| crystal | space group | case | theory | remark | result | expt. |
|---|---|---|---|---|---|---|
| In4RhCo3 | Im-3m, No. 229 | (211) surface plane | r²SCAN | - | surface energy per unit area 1.32 J/m2 | - |
| FeCsSiO4 | C2, No. 5 | - | HSE06 | - | theoretical bandgap 3.97 eV | - |
| pyrochlore Ru2Ca2O7 | - | (211) surface plane | r²SCAN | may be polar | surface energy per unit area 1.43 J/m2 | - |
| W2TaGe | Ama2, No. 40 | - | r²SCAN | - | V/N 15.8 Å^3/atom | - |
| Zn2OS | P21, No. 4 | - | r²SCAN+rVV10 | - | theoretical bandgap 1.04 eV | ZnO0.5S0.5 (alloy): band gap = 2.6 eV (film) |
| TaCuO3 | R-3c, No. 167 | - | r²SCAN | - | formation energy -2.24 eV atom⁻¹ | - |
| Tc2TiO6 | Pbcn, No. 60 | spin-unpolarized | r²SCAN+U | - | formation energy -2.18 eV atom⁻¹ | - |
| BiAlO3 | Cm | - | optB86b-vdW | - | ρ 7.91 g/cm^3; formation energy with respect to competing phases 28 meV atom⁻¹ | BiAlO3 (perovskite, R3c): density = 8.201 g/cm³ (from unit-cell volume) |
| SnAuCs2 | I-4c2, No. 120 | - | r²SCAN | - | V/N 42.9 Å^3/atom | - |
| iron monosilicide (FeSi) | P21/c, No. 14 | (001) surface plane | r²SCAN | - | surface energy per unit area 1.84 J/m2 | - |
| Al2NiTc2Cr4B6 | Cmmm, No. 65 | - | GGA-PBEsol | - | magnetic moment per atom 0.00 μB/atom | - |
| Fe4CoB3 | Cmcm | - | r²SCAN | - | theoretical bandgap 0.00 eV | - |
| Cu3Na3O4 | P-1, No. 2 | - | r²SCAN+U | - | incompressibility 66 GPa | - |
| Zr8O3N2 | C2/m, No. 12 | - | r²SCAN | - | formation energy -1.93 eV atom⁻¹ | - |
| CaLiP | P63/mmc, No. 194 | - | LAK | - | V/N 19.3 Å^3/atom | - |
| chalcopyrite BeSiAs2 | - | - | diffusion Monte Carlo on cohesion (with LDA's fixed nodes, against r²SCAN) | - | DMC correction to the cohesive energy -0.06 eV atom⁻¹ | - |